DFT results

- a free-standing (100) film of 6 cation layers cut from rutile (P42/mnm) TiO2, 2×2 cell, with 3 HCl taken up on each face per 54 Å² cell: r2SCAN+rVV10 (remark: not checked against measurements) surface energy γ (mean of both faces, relative to the crystal and free HCl at 0 K) 0.26 J/m², ΔE_ads per HCl vs. the bare slab (exothermic if negative) -1.013 eV
- the aqueous cleavage of the Si-O bond of Si(CH=CH2)(OH)2-OSiH3 (a cluster model of a low-k film or a silane's monolayer) by F⁻, 3 further explicit waters, etchant at 1 mol/L, associative path: LC-ωPBE-D3(BJ)/SMD//B3LYP-D4 (remark: this method missed its lab check) ΔG of the reactant complex vs. separated reactants (25 °C) 20.0 kJ mol⁻¹, ΔG‡(TS1) vs. separated reactants (Si–F formation, 25 °C) 50.9 kJ mol⁻¹, ΔG_IM relative to the sum of the isolated reactants (adduct intermediate, T = 25 °C) 42.8 kJ mol⁻¹, free energy of the second transition state (Si–O bond breaking) relative to the isolated reactants at 25 °C 69.8 kJ mol⁻¹, Gibbs free energy change from the separated reactants to the product complex at 25 °C 40.0 kJ mol⁻¹
- Si-terminated fluorite NiSi2(111) with an ordered adlayer of one O atom per primitive surface cell, cut with its top layer 0.78 Å above the next (Ni) layer, primitive surface cell: r²SCAN (remark: the layer's order was imposed) d_Ni-O (mean, added atom–substrate bonds) 2.05 Å, d_Si-O (mean, added atom–substrate bonds) 1.59 Å
- the reaction MoO(C2H5)Cl2* + H* → MoOCl2* + C2H6* on Mo(110): RPBE//rev-vdW-DF2 (remark: this method puts whole depositions too far uphill) reaction energy with each species adsorbed separately -0.05 eV
- Si in Fd-3m, primary knock-on silicon atom, PKA bonded to 4 Si, 144-atom supercell, T = 0 K, recoil about 3° off [-3-1-1] and 57° from the direction to a bonded neighbor, impact parameter 0.2 Å with the Si atom 4.5 Å ahead: r2SCAN molecular dynamics maximum PKA displacement at a recoil energy of 6.91 eV 1.91 Å, maximum PKA displacement at a recoil energy of 8.29 eV 2.26 Å, maximum PKA displacement at a recoil energy of 9.95 eV 2.54 Å, maximum PKA displacement at a recoil energy of 11.9 eV 2.73 Å, maximum PKA displacement at a recoil energy of 14.3 eV 2.88 Å, maximum PKA displacement at a recoil energy of 17.2 eV 3.00 Å
- GaSb in F-43m, Se on Sb's site at the intrinsic stacking fault on (111), charge +1: PBEsol on r2SCAN geometries (remark: not checked against measurements) dopant segregation energy at the site closest to the fault plane, taken from the side of the polar fault with the lower dopant energy, negative values meaning segregation is favored -0.010 eV
- AlMe2(OiPr) adsorbed on bare Ni(111), 1.20 intact molecules per nm²: rev-vdW-DF2 (remark: the same calculation in r2SCAN+rVV10 missed its lab check; counts from the monomer, though the vapour can be largely dimers; at best metastable, as a reacted form is lower in r2SCAN+rVV10) electronic adsorption energy ΔE_ads, exothermic negative -1.52 eV
- a-InGaZnO4 model prepared by cooling at 270 K/ps, In atom (bonded to 6 O at 2.13 to 2.34 Å), pristine structure from quench run 1: r²SCAN (remark: such values missed their lab check, which had only other elements; a learned potential made the glass; the sign means little, as η is near 1) nuclear quadrupole interaction constant C_Q(¹¹⁵In) -73 MHz, EFG asymmetry parameter η 0.99
- the gas-phase ion-pair formation e⁻ + CuI2 → CuI⁺ + I⁻ + e⁻: PBE0-D3(BJ)//ωB97X-D3(BJ) (remark: not checked against measurements; the double hybrid and the other functionals disagree) thermochemical onset at 0 K 7.74 eV
- free-standing InSe monolayer with an Al adatom: HSE (remark: depends on the cell's size; the same atoms are lower as another defect; not checked against measurements) binding energy of the free neutral atom to the sheet (positive if bound) 1.16 eV
- gaseous Cu(nacnac)(PH3), name: (N,N'-dimethyl-2,4-pentanediiminato)(phosphine)copper: binary-encounter-Bethe (BEB) theory on Hartree-Fock orbitals with an ωB97M-V threshold (remark: not checked against measurements; Hartree-Fock's electronic state may differ from DFT's) total electron ionization (EI) cross-section maximum 27.8 Å², electron energy at the peak of the ionisation cross section 82 eV
- bond cleavage in adsorbed SiI2OC(CH3)(CHC(CH3)(O)) yielding the adsorbates SiIOC(CH3)(CHC(CH3)(O)) and I on the Si-terminated (011) facet of the MnP-type phase of RhSi (cell edges b < a < c): harmonic transition-state theory on optB88-vdW//rev-vdW-DF2 (remark: the same calculation in rev-vdW-DF2 missed its lab check on barriers; the barrier may be too low, as DFT didn't follow the whole path) log10 k_f(200 °C) in s⁻¹ 8.6, log10 k_f(300 °C) in s⁻¹ 9.3, log10 k_f(400 °C) in s⁻¹ 9.7, log10 of the backward rate constant in site⁻¹ s⁻¹ at 300 °C and unit coverages 4.7
- wurtzite GaN with Mg on 8.33% of the cation sites and O on 8.33% of the anion sites, stress-free, one quasi-random Ga44Mg4N44O4 cell, lowest unconstrained path found for polarization reversal in 48 formula units: GGA-PBEsol (remark: not checked against measurements) polarization switching barrier 101.2 meV per formula unit
- unsupported (11-20) slab of corundum-type α-Al2O3 (space group R-3c) containing 6 cation layers, 4 adsorbed H2O per face per 36 Å² surface unit cell, indices based on a 4.8 × 4.8 × 13.0 Å unit cell: r2SCAN+rVV10 (remark: not checked against measurements; some molecules are loosely bound and turn easily; sensitive to the arrangement of H) average Bader charge q(H2O) at sites with 1 nearest-neighbour cation on the face of higher vacuum level -0.05 e
- Si(100)-(2×1) with H-Si-Si-H dimers versus OH-terminated amorphous SiO2 (4.1 groups/nm²), initial uptake of (cyclopentadienyl)tris(dimethylamido)hafnium with no inhibitor, P_prec = 10 Pa: transition-state theory on HSE06-D3(BJ)//r2SCAN+rVV10 (no better than guessing on published processes) (remark: r2SCAN+rVV10 missed its lab check on sticking probabilities; first steps on ideal surfaces, not a film's selectivity; one patch of a glass that a learned potential made; the slab has a lower form; this approach missed its lab check on selectivity) log10 of the ratio of the uptake rate on H-terminated Si to that on SiO2 at 150 °C -4.2, log10 of the ratio of the uptake rate on H-terminated Si to that on SiO2 at 250 °C -4.6, log10 of the ratio of the uptake rate on H-terminated Si to that on SiO2 at 350 °C -4.8
- isolated neutral Na–Cu atom pair, b = 0 trajectory on the lowest electronic state found, as a function of relative translational energy: scalar-relativistic r2SCAN (remark: not checked against measurements) r_min(E = 1000 eV) 0.4261 Å, r_min(E = 3000 eV) 0.2813 Å
- methyl-functionalized amorphous SiO2 (model of SiOCH) with 2.8 Si-CH3/nm² and 1.4 OH/nm², reaction O-H* + HfCl4 → O-HfCl3* + HCl, A = 1.45 nm² per cell: r2SCAN+rVV10 (remark: one patch of a glass that a learned potential made; the slab may have a lower form) Bader charge of the reacting O atom at the transition state -1.47 e, Bader charge of the reacting H atom at the transition state 0.49 e, Bader charge of the reacting Hf atom at the transition state 2.49 e, Bader charge of the reacting Cl atom at the transition state -0.54 e
- wurtzite AlN in P63mc, Al on N's site, charge -1, spin 1/2, about Cs symmetry, nucleus: Al with 3 N at 1.89 to 1.90 Å and 1 Al at 2.25 Å, 2.25 Å from the atom with the most spin: r2SCAN on HSE06 geometries ²⁷Al quadrupolar coupling constant -7.67 MHz, net spin within the atom's Voronoi cell 0.011 electrons
- diffusion of Ge along the Σ9 (221)[1-10] symmetric tilt grain boundary of fcc Au: RPBE (remark: the same calculation in r2SCAN missed its lab check; may depend on the cell's width) activation energy in the easiest direction minus the bulk value -0.06 eV, Q_gb,min − Q_bulk + E_seg -0.30 eV
- 4H-CSi in P63mc, Ru_Si defect, substitutional 2b site bonded to 4 C, mean bond length at the site 1.89 Å, chemical-potential limit that minimises the formation energy, μ_Ru − μ_Ru(elemental) = -0.73 eV, μ_Si − μ_Si(elemental) = -0.59 eV: r2SCAN with HSE06 band edges (remark: an unsure finite-size correction; not checked against measurements) formation energy (charge -3, Fermi level at VBM) 14.13 eV
- gas-phase dissociative ionization e⁻ + FeCpCl(CO) → FeCl(CO) + Cp⁺ + 2 e⁻: B2GP-PLYP-D3(BJ)//ωB97X-D3(BJ) (remark: not checked against measurements; a ground state's spin is unsure; spin-contaminated) thermochemical onset at 0 K 10.96 eV
- monoclinic ZrO2 in P21/c, Al on Zr's site next to interstitial H, charge 0, atom: Al with 6 O at 1.87 to 2.13 Å, part of the defect: HSE06 ΔSCF on r2SCAN geometries (remark: such values missed their lab check, which had only other elements) Al 2p core-level binding energy shift relative to substitutional Al on the Zr site in charge state -1 0.16 eV
- CH3C(C)CHC(CH2)CH2(a) → CH3C(C)CC(CH2)CH2(a) + H(a) on the Ru(10-15) facet: rev-vdW-DF2 (remark: this method missed its lab check) transition-state energy relative to the adsorbed reactant 0.70 eV
- gaseous CoH⁺, quartet, cation of: cobalt monohydride: ωB97X-D3(BJ) E_ZPE 0.119 eV, harmonic wavenumber (ω_e) 1927 1/cm
- β-Si3N4(0001) (6.0 NH2/nm², 6.0 NH/nm²) after uptake of 4.0 HCl/nm², removal of one surface atom as SiCl4(g), surface area of 1.50 nm² per cell: RPBE//r2SCAN+rVV10 (remark: not checked against measurements; an upper bound) minimum removal energy over the sites sampled, any ligands coming from the surface 2.04 eV
- clean tungsten (110) surface, H2O adsorbed on a full inhibitor layer of chlorotrimethylsilane (bound by SiMe3Cl → SiC3H9* + Cl*; 2.0 per nm²), A = 1.48 nm² per cell: r2SCAN+rVV10 (remark: includes a rearrangement of the surface) closest approach of the molecule's O to any surface W atom 2.30 Å, closest approach of the molecule's H to any surface Cl atom 2.07 Å, Q_Bader(adsorbate) -0.02 e
- a single Nb adatom on graphene: GGA-PBEsol (remark: the same calculation in r2SCAN+rVV10 missed its lab check on metal adatoms; functionals disagree on its spin) adsorption energy relative to the free atom (negative = bound) -1.994 eV
- Si substituting for Ni at the Σ9 (221)[1-10] symmetric tilt grain boundary in CsCl-type NiAl, one solute atom per 0.74 nm²: RPBE (remark: not checked against measurements; the cut leaves faces that lie above the crystal's plain ones) free-surface minus interface segregation energy per solute atom (Rice-Wang, negative = embrittling), with the solute at its as-cleaved surface site -0.91 eV
- amorphous HfO2 with 6.7 OH/nm², reaction O-H* + Ru(cymene)(chd) → O-Ru(chd)(cymene·H)* (Ru(cymene)(chd) = (1,3-cyclohexadiene)(p-cymene)ruthenium), A = 1.19 nm² per cell: ωB97M-V//r2SCAN+rVV10 (remark: not checked against measurements; one patch of a glass that a learned potential made) energy change of reaction from isolated reactants to adsorbed products -0.17 eV
- a-Hf0.5Zr0.5O2/a-SiO2 stack, Zr atom (bonded to 7 O at 2.04 to 2.79 Å; 3.7 Å into the amorphous Hf0.5Zr0.5O2 from the interface) in a stack: HSE (remark: one small model of the interface) ground-state IAO charge of Zr 1.65 e
- orthorhombic Pca2_1 ZrO2 with Y and Ga on 3.12% and 3.12% of the cation sites and compensating V_O on 1.56% of the O sites, fully relaxed, single Zr30YGaO63 SQS: GGA-PBEsol tr(ε^S)/3 (static, relative) 27.4, ε_aa(0) at fixed strain, a being the long axis 22.8, strain-clamped static dielectric constant ε_bb 28.5, ε_33^S (static, polar axis c) 30.8
- the gas-phase dissociative electron attachment e⁻ + Ge(SiH3)3 → Ge(SiH3)2⁻ + SiH3: PBE0-D3(BJ)//ωB97X-D3(BJ) (remark: not checked against measurements) thermochemical onset at 0 K 0.37 eV